DFT results

| Crystal | Space group | System | Functional | Remark | me* [mₑ] | lab value |
|---|---|---|---|---|---|---|
| Ga2SeS | - | sheet, +1% biaxial strain in its plane | LDA | - | 0.18 | - |
| lithium tellurite | No. 15 | -1.2% isotropic strain within the (001) plane | PBE+D3(BJ) | - | 1.48 | - |
| Mg2CdZnO4 | No. 8 | - | PBE+D3 | - | 0.21 | - |
| Sr2HfSnO6 | No. 83 | - | r2SCAN | - | 0.47 | - |
| GeSi3O8 | No. 65 | +1.6% isotropic strain within the (001) plane | PBE | - | 0.41 | - |
| NaCO2 | P21/c | +1% uniaxial strain along [010], other dimensions held | PBEsol | - | 2.90 | - |
| GaAl2N3 | No. 156 | +1.5% biaxial strain parallel to (10-10), zero out-of-plane strain | GLLB-SC | - | 0.26 | - |
| silica | No. 70 | -0.5% isotropic strain within the (001) plane | BLYP | - | 0.66 | SiO2 (amorphous): electron mass = 0.5 m_e (film, tunnelling effective mass, thermally grown thin oxide, Fowler-Nordheim tunnelling) |
| Ba2ZrTiO6 | P4/mmm | +1.5% uniaxial strain along [001] | LDA | - | 0.65 | - |
| HfZr2TiO8 | No. 21 | - | revTPSS | - | 0.85 | - |
| Ca2TiSnO6 | P4/mmm | - | mBJ | doubtful | 0.86 | - |
| Sb4S3Se3 | No. 6 | - | r2SCAN | - | 0.39 | - |
| MgZnO2 | Pm | +1% biaxial strain in the (010) plane | GLLB-SC | - | 0.36 | - |
| Y2GeSiO7 | No. 8 | - | PBEsol | - | 0.47 | - |
| LiScSe2 | Imma | - | rSCAN | - | 0.44 | - |
| Mg2PtO4 | No. 74 | - | LDA | - | 0.69 | - |
| Pb2SnTiO6 | No. 25 | - | PBE | - | 0.61 | - |
| NaLiS2 | P3m1 | +1.5% biaxial strain in the (0001) plane, other dimensions held | TASK | - | 0.71 | - |
| GeSiO4 | Cmmm | - | vdW-DF-cx | - | 0.32 | - |
| zirconia | No. 12 | - | LAK | - | 2.33 | - |
| ZrTi3O8 | Cm | -3% biaxial strain in the (010) plane | vdW-DF-C09 | - | 0.60 | - |
| rubidium fluorosulfite | No. 11 | -1% isotropic strain within the (001) plane | mBJ | doubtful | 1.81 | - |
| CdHgBe2Se4 | No. 156 | - | PBE | - | 0.10 | - |
| zirconium tetrachloride | No. 13 | - | PBE+D3(BJ) | doubtful | 3.06 | - |